Computed values

## Zn and Ti co-doped wurtzite Al₀.₇₅Sc₀.₂₅N (8.33% and 8.33% of cation sites, respectively), zero pressure, one Al₂₈Sc₁₂Ti₄Zn₄N₄₈ SQS
LDA results
remark: the same calculation in r2SCAN+rVV10 missed its lab check
k_t²: 22.7 %

## In and Gd co-doped wurtzite AlN (4.17% and 4.17% of cation sites, respectively), zero pressure, one Al₄₄In₂Gd₂N₄₈ SQS
r2SCAN+rVV10 results
remark: this method missed its lab check
k_t²: 7.0 %

## Zn and Si co-doped wurtzite GaN (8.33% and 8.33% of cation sites, respectively), (0001) film, equibiaxial strain -2%, one SQS realization, cell contents Ga₄₀Zn₄Si₄N₄₈
r2SCAN results
remark: not checked against measurements
k_t²: 0.5 %

## wurtzite GaN doped with 8.33% Yb on the cation sites, zero pressure, one Ga₄₄Yb₄N₄₈ SQS
r2SCAN+rVV10 results
remark: not checked against measurements
k_t²: 3.3 %

## wurtzite AlN doped with 4.17% La on the cation sites, zero pressure, one Al₄₆La₂N₄₈ SQS
r2SCAN+rVV10 results
remark: this method missed its lab check
k_t²: 6.9 %

## wurtzite Al0.67Sc0.33N with B on 16.7% of the cation sites, (0001) film at 0% biaxial strain, one quasi-random Al24Sc16B8N48 cell
r2SCAN+rVV10 results
remark: this method missed its lab check
k_t²: 17.2 %

## Mg and Ta co-doped wurtzite GaN (25% and 12.5% of cation sites, respectively), zero pressure, one Ga₃₀Mg₁₂Ta₆N₄₈ SQS
r2SCAN results
remark: not checked against measurements
k_t²: 4.6 %

## Zn and Ta co-doped wurtzite GaN (33.3% and 16.7% of cation sites, respectively), zero pressure, one Ga₂₄Zn₁₆Ta₈N₄₈ SQS
LDA results
remark: not checked against measurements
k_t²: 7.3 %

## wurtzite AlN with B on 12.5% of the cation sites and La on 12.5% of the cation sites, stress-free, one quasi-random Al36B6La6N48 cell
HSE06 results
remark: the same calculation in r2SCAN+rVV10 missed its lab check
k_t²: 7.3 %

## wurtzite AlN doped with 4.17% Nd on the cation sites, zero pressure, one Al₄₆Nd₂N₄₈ SQS
r2SCAN+rVV10 results
remark: this method missed its lab check
k_t²: 6.8 %

## wurtzite AlN with Sc on 16.7% of the cation sites, (0001) film at 0% biaxial strain, one quasi-random Al40Sc8N48 cell
r2SCAN+rVV10 results
remark: this method missed its lab check
k_t²: 12.5 %

## wurtzite Al₀.₆₇Sc₀.₃₃N doped with 16.7% Ga on the cation sites, (0001) film, equibiaxial strain -3%, one SQS realization, cell contents Al₂₄Sc₁₆Ga₈N₄₈
LDA results
remark: the same calculation in r2SCAN+rVV10 missed its lab check
k_t²: 6.5 %

## wurtzite AlN doped with 33.3% La on the cation sites, (0001) film, equibiaxial strain -3%, one SQS realization, cell contents Al₃₂La₁₆N₄₈
r2SCAN results
remark: the same calculation in r2SCAN+rVV10 missed its lab check; functionals disagree widely
k_t²: 0.0 %

## wurtzite Al₀.₆₇Sc₀.₃₃N doped with Si (18.8% of cation sites), charge-compensated by cation vacancies (6.25% of cation sites), zero pressure, one Al₂₀Sc₁₆Si₉N₄₈ SQS
r2SCAN results
remark: the same calculation in r2SCAN+rVV10 missed its lab check
k_t²: 19.2 %

## Ca and Zr co-doped wurtzite AlN (16.7% and 16.7% of cation sites, respectively), (0001) film, equibiaxial strain +3%, one SQS realization, cell contents Al₃₂Ca₈Zr₈N₄₈
LDA results
remark: the same calculation in r2SCAN+rVV10 missed its lab check
k_t²: 30.3 %

## wurtzite Al₀.₆₇Sc₀.₃₃N doped with 16.7% Y on the cation sites, zero pressure, one Al₂₄Sc₁₆Y₈N₄₈ SQS
PBEsol results
remark: the same calculation in r2SCAN+rVV10 missed its lab check
k_t²: 31.4 %

## wurtzite GaN with Be on 18.8% of the cation sites and compensating vacancies on 6.25% of the N sites, stress-free, one quasi-random Ga39Be9N45 cell
r2SCAN results
remark: not checked against measurements
k_t²: 1.6 %

## wurtzite Al₀.₆₇Sc₀.₃₃N doped with 8.33% La on the cation sites, (0001) film, equibiaxial strain 0%, one SQS realization, cell contents Al₂₈Sc₁₆La₄N₄₈
r2SCAN results
remark: the same calculation in r2SCAN+rVV10 missed its lab check
k_t²: 15.9 %

## wurtzite Al₀.₆₇Sc₀.₃₃N doped with 12.5% La on the cation sites, zero pressure, one Al₂₆Sc₁₆La₆N₄₈ SQS
LDA results
remark: the same calculation in r2SCAN+rVV10 missed its lab check
k_t²: 17.5 %

## wurtzite ZnO doped with 8.33% Ca on the cation sites, (0001) film, equibiaxial strain +2%, one SQS realization, cell contents Zn₄₄Ca₄O₄₈
LDA results
remark: not checked against measurements
k_t²: 17.8 %

## wurtzite Ga0.75Sc0.25N with Gd on 8.33% of the cation sites, stress-free, one quasi-random Ga32Sc12Gd4N48 cell
LDA results
remark: not checked against measurements
k_t²: 12.2 %

## charge-compensated wurtzite Al₀.₈₃Sc₀.₁₇N with 4.17% of the cation sites and 4.17% of the N sites vacant, zero pressure, one Al₃₈Sc₈N₄₆ SQS
r2SCAN results
remark: the same calculation in r2SCAN+rVV10 missed its lab check
k_t²: 15.3 %

## Mg and Si co-doped wurtzite Al₀.₇₅Sc₀.₂₅N (2.08% and 2.08% of cation sites, respectively), zero pressure, one Al₃₄Sc₁₂SiMgN₄₈ SQS
r2SCAN results
remark: the same calculation in r2SCAN+rVV10 missed its lab check
k_t²: 14.1 %

## wurtzite ZnO, (0001) film at -3% biaxial strain
PBEsol results
remark: not checked against measurements
k_t²: 3.4 %